DFT results

Formula & Method & Shortest adsorbate-to-substrate Al–Ir bond distance [Å] & Shortest adsorbate-surface Al-Al bond length [Å] & Shortest adsorbate-to-substrate F–Al bond distance [Å] & Shortest adsorbate-to-substrate H–Ir bond distance [Å] & Intramolecular Al–F bond length of the adsorbed species [Å] & d_max(Al-H) within the adsorbate [Å] \\
\hline
AlH3F adsorbed on Al/Ir-terminated IrAl(110) & rev-vdW-DF2 & 2.55 & 2.78 & 1.91 & 1.64 & 1.81 & 2.01 \\